crystal & space group & case & functional & remark & result \\
\hline
CdBe$_3$Te$_4$ & P$\bar{4}$m2 & - & r2SCAN & - & r2SCAN electronic dielectric constant 7.12 \\
chalcopyrite CdSiSb$_2$ & - & - & r2SCAN & - & volume 30.3 Å^3/atom \\
Os$_7$Ga$_{12}$Al$_{12}$ & Pm$\bar{3}$ & - & r2SCAN & - & bulk modulus 152 GPa \\
Li2AuAlSb2 & I-42d & - & HSE06 & - & formation energy per atom -0.48 eV atom⁻¹ \\
Ru$_2$InGa$_4$Al & Pnnm & temperature: 600, bands: hse06, carriers: holes, doping: 19 & AMSET without the carriers' screening of phonons (r²SCAN's bands fitted to HSE06's, with spin-orbit coupling) & - & μ$_h$ (AMSET, 600 K) 82 cm² V⁻¹ s⁻¹; second-best-axis μ$_p$ at 600 K computed with AMSET 102 cm² V⁻¹ s⁻¹; polar optical phonon (POP) fraction of intrinsic hole scattering at 600 K 98 %; polar optical phonon scattering rate of holes in the pure crystal at 600 K 74.8 per ps; μ$_p$ from AMSET at 600 K and 10¹⁹ holes/cm³ 78 cm² V⁻¹ s⁻¹; AMSET electrical conductivity at 600 K for a hole concentration of 10¹⁹ cm⁻³ 136 S/cm \\
TlSbAsO$_6$ & P312 & - & G0W0 from r²SCAN & - & band narrowing at E$_F$ from r2SCAN to G0W0 -5 %; occupied quasiparticle bandwidth from one-shot GW on r2SCAN 9.93 eV; Z(E$_F$) from r2SCAN-based G0W0 0.57 \\
Zr$_2$O & Imma & - & r2SCAN & - & volume 16.1 Å^3/atom \\
KNa3(N3)4 & P422 & - & r2SCAN & - & volume 13.4 Å^3/atom \\
AgMg2ScS4 & P2/m & - & r2SCAN & - & volume 18.4 Å^3/atom \\
CuPN$_2$ & I$\bar{4}$2d & - & r2SCAN & - & volume 9.6 Å^3/atom \\
LiGaGeSi$_4$As$_2$ & R3m & - & r²SCAN+rVV10 & - & bulk modulus 62 GPa \\
LiRhPdSb & P4/nmm & - & r2SCAN & - & magnetic moment 0.00 Bohr magnetons per atom \\
La$_6$AgIn$_3$Te$_{14}$ & P3 & temperature: 300 & r2SCAN & - & lattice thermal conductivity along the c axis at 300 K (BTE, r2SCAN) 0.45 W/(m·K) \\
Tb$_4$Ti$_3$O$_{12}$ & P$\bar{1}$ & (010) facet & r2SCAN & 4f levels left out & VBM depth below vacuum 5.75 eV \\
Pb$_4$MgS$_5$ & R$\bar{3}$m & - & r²SCAN+rVV10 & - & lowest optical phonon frequency at Γ 34 cm^-1; maximum zone-center phonon frequency with LO-TO splitting 309 cm^-1; average polar-mode frequency ⟨ω⟩ 84 cm^-1 \\
ScMnPd$_2$Sb$_2$ & P$\bar{4}$m2 & - & r2SCAN & - & formation energy per atom -0.78 eV atom⁻¹ \\
Be$_{11}$Si$_7$O$_{22}$N$_2$ & P1 & - & r2SCAN & - & formation energy per atom -2.84 eV atom⁻¹ \\
Cs$_2$GeTe$_3$ & C2/m & - & r²SCAN+rVV10 & - & magnetic moment 0.00 Bohr magnetons per atom \\
In$_4$Sb$_3$As & P$\bar{4}$3m & - & r²SCAN+rVV10 & - & magnetic moment 0.00 Bohr magnetons per atom \\
Zn$_3$Sn$_2$P$_4$Te & I$\bar{4}$m2 & - & r²SCAN+rVV10 & - & formation energy per atom -0.31 eV atom⁻¹ \\
LiIn$_2$Ga$_4$ & Fmmm & (111) facet & r2SCAN & - & specific surface energy 0.56 J/m² \\
Tl$_2$SnTeS$_2$ & Pnma & (001) facet & r²SCAN+rVV10 & - & specific surface energy 0.20 J/m² \\
YGaAlSi & Cmcm & (170) facet & r2SCAN & - & electron work function 4.10 eV \\
La$_7$Y$_2$BiP$_6$S$_2$ & R$\bar{3}$ & (2$\bar{1}$$\bar{1}$6) facet & r2SCAN & - & specific surface energy 0.64 J/m² \\